First-principles data

LaCo3B2 in P6/mmm was studied in PBEsol, where its cell parameter a equals 5.090 angstrom, its unit-cell parameter c equals 2.960 angstrom, its crystal density equals 8.434 g/cm3, its mean NN distance equals 2.228 angstrom and its average distance from La to its 20 nearest neighbors equals 2.944 angstrom.

WNb5C6 (tungsten niobium carbide) in P-6m2 was studied in optB88-vdW, where its density of states within about 0.4 eV of the Fermi energy equals 0.705 states/eV per atom.